Simulation summary

Crystal; Symmetry; Functional; Remark; Result
MgZn₃TeS₂Se; Amm2, No. 38; PBEsol; doubtful; "mean electronic relative permittivity 6.726; long-wavelength refractive index (mean over directions) 2.593"
Ni4TeS3; Pm; HSE06; -; calculated band gap 0.0 eV